Computed values

Formula  Space group  Case  Functional  Remark  Result
L12 Cu₃Au  Pm-3m, cubic  -  r2SCAN + SOC + Boltzmann transport  the same calculation in r2SCAN missed its lab check  electron mean free path at 295 K, as ρλ over the phonon-limited resistivity 27.7 nm; current-weighted electron mean free path at 295 K 29.8 nm
tetragonal LaOs₂Si₂  I4/mmm, tetragonal  -  r2SCAN + SOC + Boltzmann transport  the same calculation in r2SCAN missed its lab check  electron mean free path at 295 K, as ρλ over the phonon-limited resistivity (along a) 7.44 nm; electron mean free path at 295 K, as ρλ over the phonon-limited resistivity (along c) 8.00 nm; current-weighted electron mean free path at 295 K (along a) 7.95 nm; current-weighted electron mean free path at 295 K (along c) 8.39 nm
L21 Rh₂CuSn  -  -  PBEsol + Boltzmann transport  the same calculation in r2SCAN missed its lab check  electron mean free path at 295 K, as ρλ over the phonon-limited resistivity 28.4 nm; current-weighted electron mean free path at 295 K 33.7 nm
hexagonal MgAu₂Ga  P6₃/mmc, hexagonal  -  r2SCAN + Boltzmann transport  this method missed its lab check  electron mean free path at 295 K, as ρλ over the phonon-limited resistivity (along a) 17.2 nm; electron mean free path at 295 K, as ρλ over the phonon-limited resistivity (along c) 13.7 nm; current-weighted electron mean free path at 295 K (along a) 18.0 nm; current-weighted electron mean free path at 295 K (along c) 14.5 nm
fluorite-type PtGa₂  Fm-3m, cubic  -  PBEsol + Boltzmann transport  the same calculation in r2SCAN missed its lab check  electron mean free path at 295 K, as ρλ over the phonon-limited resistivity 7.39 nm; current-weighted electron mean free path at 295 K 7.89 nm
C54 TiGe2  Fddd  with a the shortest axis and c the longest  r2SCAN + Boltzmann transport  this method missed its lab check  electron mean free path at 295 K, as ρλ over the phonon-limited resistivity (along a) 10.0 nm; electron mean free path at 295 K, as ρλ over the phonon-limited resistivity (along b) 9.64 nm; electron mean free path at 295 K, as ρλ over the phonon-limited resistivity (along c) 11.5 nm; current-weighted electron mean free path at 295 K (along a) 10.9 nm; current-weighted electron mean free path at 295 K (along b) 10.7 nm; current-weighted electron mean free path at 295 K (along c) 12.6 nm
half-Heusler MgNiBi  F-43m  -  PBEsol + Boltzmann transport  the same calculation in r2SCAN missed its lab check  electron mean free path at 295 K, as ρλ over the phonon-limited resistivity 11.7 nm; current-weighted electron mean free path at 295 K 12.3 nm
ZrSi2-type LuGe₂  -  -  r2SCAN + Boltzmann transport  this method missed its lab check  electron mean free path at 295 K, as ρλ over the phonon-limited resistivity (along a) 5.50 nm; electron mean free path at 295 K, as ρλ over the phonon-limited resistivity (along b) 4.97 nm; electron mean free path at 295 K, as ρλ over the phonon-limited resistivity (along c) 5.73 nm; current-weighted electron mean free path at 295 K (along a) 5.87 nm; current-weighted electron mean free path at 295 K (along b) 5.38 nm; current-weighted electron mean free path at 295 K (along c) 6.06 nm
cubic Laves phase Al₂Lu  -  -  RPBE + Boltzmann transport  the same calculation in r2SCAN missed its lab check  electron mean free path at 295 K, as ρλ over the phonon-limited resistivity 6.06 nm; current-weighted electron mean free path at 295 K 7.05 nm
CsCl-type AgZn  -  -  r2SCAN + SOC + Boltzmann transport  the same calculation in r2SCAN missed its lab check  electron mean free path at 295 K, as ρλ over the phonon-limited resistivity 15.0 nm; current-weighted electron mean free path at 295 K 15.5 nm
gamma2′-AuCd  -  -  PBEsol + Boltzmann transport  the same calculation in r2SCAN missed its lab check  electron mean free path at 295 K, as ρλ over the phonon-limited resistivity (along a) 16.5 nm; electron mean free path at 295 K, as ρλ over the phonon-limited resistivity (along b) 13.8 nm; electron mean free path at 295 K, as ρλ over the phonon-limited resistivity (along c) 15.0 nm; current-weighted electron mean free path at 295 K (along a) 17.1 nm; current-weighted electron mean free path at 295 K (along b) 15.1 nm; current-weighted electron mean free path at 295 K (along c) 15.6 nm
Cu2Al3  P-3m1  -  PBEsol + Boltzmann transport  the same calculation in r2SCAN missed its lab check  electron mean free path at 295 K, as ρλ over the phonon-limited resistivity (along a) 18.7 nm; electron mean free path at 295 K, as ρλ over the phonon-limited resistivity (along c) 17.0 nm; current-weighted electron mean free path at 295 K (along a) 20.1 nm; current-weighted electron mean free path at 295 K (along c) 19.1 nm
rocksalt zirconium nitride  -  -  r2SCAN + SOC + Boltzmann transport  the same calculation in r2SCAN missed its lab check; the phonons aren't converged  electron mean free path at 295 K, as ρλ over the phonon-limited resistivity 4.69 nm; current-weighted electron mean free path at 295 K 4.85 nm
LiPdIn2  Fm-3m  -  r2SCAN + SOC + Boltzmann transport  the same calculation in r2SCAN missed its lab check  electron mean free path at 295 K, as ρλ over the phonon-limited resistivity 12.6 nm; current-weighted electron mean free path at 295 K 13.6 nm
cubic Li₂AgAl  F-43m, cubic  -  PBEsol + Boltzmann transport  the same calculation in r2SCAN missed its lab check  electron mean free path at 295 K, as ρλ over the phonon-limited resistivity 13.8 nm; current-weighted electron mean free path at 295 K 14.3 nm
delta-Ni₃Sb  -  a < b setting  RPBE + Boltzmann transport  the same calculation in r2SCAN missed its lab check  electron mean free path at 295 K, as ρλ over the phonon-limited resistivity (along a) 6.60 nm; electron mean free path at 295 K, as ρλ over the phonon-limited resistivity (along b) 6.23 nm; electron mean free path at 295 K, as ρλ over the phonon-limited resistivity (along c) 6.42 nm; current-weighted electron mean free path at 295 K (along a) 6.96 nm; current-weighted electron mean free path at 295 K (along b) 6.73 nm; current-weighted electron mean free path at 295 K (along c) 6.80 nm